First-principles data

| formula | system | method | remark | result |
|---|---|---|---|---|
| a-HfO2 (6.7 OH/nm²) | reaction [C4H9S]* + ZrCp(NMe2)3 → NMe2* + [C4H9S]Zr(C5H5)(NMe2)2 (ZrCp(NMe2)3 = (cyclopentadienyl)tris(dimethylamido)zirconium) at a full inhibitor layer of butanethiol (bound by BuSH + OH* → C4H9S* + H2O; 3.3 per nm²), 1.19 nm² supercell, gas pressure 10 Pa | transition-state theory on r2SCAN+rVV10 | not checked against measurements; from a constrained structure, not a true saddle; one patch of a glass that a learned potential made; with estimated vibrations | Arrhenius E_a of the reaction from the adsorbed state at 250 °C 1.25 eV; log10(A / s⁻¹) for the reaction from the adsorbed state at 250 °C 9.7; log10[k(250 °C)/s⁻¹] for the adsorbed precursor state reacting -2.4; log10 of the back-reaction rate constant in s⁻¹ at 250 °C 3.9; base-10 logarithm of the reactive sticking coefficient, 250 °C -14.7 |
| W (110), bare | reaction SiH3(NiPr2) → SiH2(NiPr2)* + H* (SiH3(NiPr2) = (diisopropylamino)silane) at a full inhibitor layer of butanethiol (bound by BuSH → C4H9S* + ½ H2; 6.1 per nm²), 1.48 nm² supercell, gas pressure 10 Pa | transition-state theory on optB88-vdW//r2SCAN+rVV10 | not checked against measurements; from a constrained structure, not a true saddle; with estimated vibrations | Arrhenius E_a of the reaction from the adsorbed state at 250 °C 6.01 eV; log10[k(250 °C)/s⁻¹] for the adsorbed precursor state reacting -45.9; base-10 logarithm of the reactive sticking coefficient, 250 °C -59.6 |
| methylated a-SiO2 slab modeling SiOCH, bearing 2.8 Si-CH3 groups and 1.4 OH groups per nm² | reaction C4H7O2* + H2 → nPrCOOH + H* at a full inhibitor layer of butanoic acid (bound by nPrCOOH + OH* → C4H7O2* + H2O; 0.7 per nm²), 1.45 nm² supercell, gas pressure 10 Pa | transition-state theory on HSE06-D3(BJ)//r2SCAN+rVV10 | r2SCAN+rVV10 missed its lab check on layers' densities and losses; one patch of a glass that a learned potential made; the slab may have a lower form | Arrhenius E_a of the reaction from the adsorbed state at 250 °C 1.48 eV; log10[k(250 °C)/s⁻¹] for the adsorbed precursor state reacting -4.8; log10 of the back-reaction rate constant in s⁻¹ at 250 °C 4.4; Arrhenius-form activation energy for release of the gaseous product from the surface at 250 °C 0.53 eV; log10 of the rate coefficient for desorption of the gaseous product in s⁻¹ at 250 °C 11.5; base-10 logarithm of the reactive sticking coefficient, 250 °C -16.6 |
| amorphous Al2O3 with no terminating surface groups | reaction Ru(dmbd)(CO)3 → Ru(dmbd)(CO)2* + CO (Ru(dmbd)(CO)3 = tricarbonyl(2,3-dimethylbutadiene)ruthenium), 1.11 nm² supercell, gas pressure 10 Pa | transition-state theory on ωB97M-V//r2SCAN+rVV10 | r2SCAN+rVV10 missed its lab check on sticking probabilities; one patch of a glass that a learned potential made | Arrhenius E_a of the reaction from the adsorbed state at 250 °C 1.45 eV; log10[k(250 °C)/s⁻¹] for the adsorbed precursor state reacting -0.4; log10 of the back-reaction rate constant in s⁻¹ at 250 °C 6.9; base-10 logarithm of the reactive sticking coefficient, 250 °C -9.7 |
| bare TiN(100) | reaction MoCl5 → MoCl4* + Cl* at a full inhibitor layer of CF3C2H4SH (bound by CF3C2H4SH → C3H4SF3* + ½ H2; 5.6 per nm²), less one molecule per cell,, 1.78 nm² cell, gas at 10 Pa | transition-state theory on r2SCAN+rVV10 | not checked against measurements; its electronic state is in doubt; with estimated vibrations | Arrhenius E_a of the reaction from the adsorbed state at 400 °C 0.98 eV; log10(A / s⁻¹) for the reaction from the adsorbed state at 400 °C 10.8; log10[k(400 °C)/s⁻¹] for the adsorbed precursor state reacting 3.4; log10 of the one-way (forward) rate per site in s⁻¹ at 400 °C, with no reverse reaction -6.0 |
| Ru (0001), bare | reaction Ru(acac)2(CO)2 → Ru(acac)2(CO)* + CO* (Ru(acac)2(CO)2 = bis(acetylacetonato)dicarbonylruthenium) at a full inhibitor layer of bis(dimethylamino)dimethylsilane (bound by SiMe2(NMe2)2 → SiC6H17N2* + ½ H2; 1.9 per nm²), less one molecule per cell,, 1.57 nm² supercell, gas pressure 10 Pa | transition-state theory on r2SCAN+rVV10 | not checked against measurements; with estimated vibrations | Arrhenius E_a of the reaction from the adsorbed state at 250 °C 0.13 eV; log10(A / s⁻¹) for the reaction from the adsorbed state at 250 °C 13.1; log10[k(250 °C)/s⁻¹] for the adsorbed precursor state reacting 11.8; log10 of the back-reaction rate constant in s⁻¹ at 250 °C 7.9; log10 of the one-way (forward) rate per site in s⁻¹ at 250 °C, with no reverse reaction 4.1 |
| Cu (100), bare | reaction [C4H9S]* + Hf(NMe2)4 → NMe2* + [C4H9S]Hf(NMe2)3* (Hf(NMe2)4 = tetrakis(dimethylamido)hafnium) at a full inhibitor layer of butanethiol (bound by BuSH → C4H9S* + ½ H2; 5.9 per nm²), 1.01 nm² supercell, gas pressure 10 Pa | transition-state theory on rev-vdW-DF2//r2SCAN+rVV10 | not checked against measurements; a higher saddle may lie on the way; a surface atom is drawn up, over an unknown barrier; an inhibitor lifts off the surface, over an unknown barrier; from a constrained structure, not a true saddle; includes a rearrangement of the surface; the top may be a constrained point on the way into the layer; with estimated vibrations | Arrhenius E_a of the reaction from the adsorbed state at 250 °C 2.53 eV; log10[k(250 °C)/s⁻¹] for the adsorbed precursor state reacting -14.5; log10 of the one-way (forward) rate per site in s⁻¹ at 250 °C, with no reverse reaction -24.7 |
| Co (0001), bare | reaction MoCl5 → MoCl4* + Cl* at a full inhibitor layer of butanal (bound by butanal → C4H7O* + ½ H2; 6.1 per nm²), 1.47 nm² supercell, gas pressure 10 Pa | transition-state theory on rev-vdW-DF2//r2SCAN+rVV10 | not checked against measurements; an unconfirmed saddle; the adsorbed precursor is ionized, so this holds only at about one per cell; the inhibitors move aside, over an unknown barrier; with estimated vibrations | Arrhenius E_a of the reaction from the adsorbed state at 400 °C 2.37 eV; log10[k(400 °C)/s⁻¹] for the adsorbed precursor state reacting -5.7; log10 of the one-way (forward) rate per site in s⁻¹ at 400 °C, with no reverse reaction -13.0 |
| model of the native oxide film on cobalt, wurtzite CoO(0001) with bridging OH at a surface density of 5.7 nm⁻² | reaction O-H* + HfCl4 → O-HfCl3* + HCl at a full inhibitor layer of 3-hexyne (bound by hexyne + H* → C6H11*; 2.8 per nm²), 1.40 nm² supercell, gas pressure 10 Pa | transition-state theory on HSE06-D3(BJ)//r2SCAN+rVV10 | not checked against measurements; from a constrained structure, not a true saddle; the true top may be higher; with estimated vibrations | Arrhenius E_a of the reaction from the adsorbed state at 250 °C 0.80 eV; log10[k(250 °C)/s⁻¹] for the adsorbed precursor state reacting 3.9; base-10 logarithm of the reactive sticking coefficient, 250 °C -9.4 |